HSE06 gives MgGa2GeN4 (Amm2) an absorption edge at α = 10 μm⁻¹ of 4.287 eV, a reflectance R at λ = 589 nm of 15.68 %, a 589 nm refractive index of 2.308, an Im(ñ) at 589 nm of 0.068, a 193 nm refractive index of 2.630 and an Im(ñ) at 193 nm of 0.499. HLE17 predicts that triclinic Ag₂BeSe₃SiTe (P1) has an absorption edge at α = 10 μm⁻¹ of 2.679 eV, a reflectance R at λ = 589 nm of 23.40 %, a 589 nm refractive index of 2.873, an Im(ñ) at 589 nm of 0.036, a 193 nm refractive index of 1.993 and an Im(ñ) at 193 nm of 1.712. B3LYP gives SrYCuSeTe<sub>2</sub> (Cmcm) an absorption edge at α = 10 μm⁻¹ of 3.363 eV, a reflectance R at λ = 589 nm of 24.11 %, a 589 nm refractive index of 2.929, an Im(ñ) at 589 nm of 0.002, a 193 nm refractive index of 2.281 and an Im(ñ) at 193 nm of 1.927. mBEEF gives Sn4SeS3 (Cm) an absorption edge at α = 10 μm⁻¹ of 1.439 eV, a reflectance R at λ = 589 nm of 49.83 %, a 589 nm refractive index of 4.820, an Im(ñ) at 589 nm of 2.135, a 193 nm refractive index of 1.057 and an Im(ñ) at 193 nm of 2.007. HSE06 predicts that Sc2TaNbO8 (P2) has an absorption edge at α = 10 μm⁻¹ of 5.337 eV, a reflectance R at λ = 589 nm of 13.71 %, a 589 nm refractive index of 2.176, an Im(ñ) at 589 nm of 0.000, a 193 nm refractive index of 2.904 and an Im(ñ) at 193 nm of 0.976. r²SCAN predicts that CdGeAsP (I2<sub>1</sub>2<sub>1</sub>2<sub>1</sub>) has an absorption edge at α = 10 μm⁻¹ of 1.788 eV, a reflectance R at λ = 589 nm of 42.72 %, a 589 nm refractive index of 4.172, an Im(ñ) at 589 nm of 1.544, a 193 nm refractive index of 1.455 and an Im(ñ) at 193 nm of 2.390. B3LYP predicts that beta-osmium tetraphosphide has an absorption edge at α = 10 μm⁻¹ of 3.011 eV, a reflectance R at λ = 589 nm of 34.16 %, a 589 nm refractive index of 3.813, an Im(ñ) at 589 nm of 0.000, a 193 nm refractive index of 3.056 and an Im(ñ) at 193 nm of 3.106. r²SCAN gives ScInW<sub>2</sub>O<sub>8</sub> (P-3m1) an absorption edge at α = 10 μm⁻¹ of 4.385 eV, a reflectance R at λ = 589 nm of 11.98 %, a 589 nm refractive index of 2.059, an Im(ñ) at 589 nm of 0.000, a 193 nm refractive index of 1.879 and an Im(ñ) at 193 nm of 1.595. HSE06 predicts that Ba2Sr2CuAgSb2 (P-4m2) has an absorption edge at α = 10 μm⁻¹ of 0.928 eV, a reflectance R at λ = 589 nm of 34.78 %, a 589 nm refractive index of 2.848, an Im(ñ) at 589 nm of 1.631, a 193 nm refractive index of 0.861 and an Im(ñ) at 193 nm of 1.710. r2SCANh predicts that InAl3GaSb5 (Cm) has an absorption edge at α = 10 μm⁻¹ of 2.402 eV, a reflectance R at λ = 589 nm of 35.99 %, a 589 nm refractive index of 3.983, a 193 nm refractive index of 0.977 and an Im(ñ) at 193 nm of 2.516. PBEsol gives Ag3TeSe2SF (Cm) an absorption edge at α = 10 μm⁻¹ of 1.310 eV, a reflectance R at λ = 589 nm of 28.45 %, a 589 nm refractive index of 2.892, an Im(ñ) at 589 nm of 1.010, a 193 nm refractive index of 2.154 and an Im(ñ) at 193 nm of 1.367. r²SCAN predicts that La<sub>2</sub>VAsO<sub>8</sub> (I-4m2) has an absorption edge at α = 10 μm⁻¹ of 4.200 eV, a reflectance R at λ = 589 nm of 11.73 %, a 589 nm refractive index of 2.042, an Im(ñ) at 589 nm of 0.000, a 193 nm refractive index of 2.409 and an Im(ñ) at 193 nm of 0.690.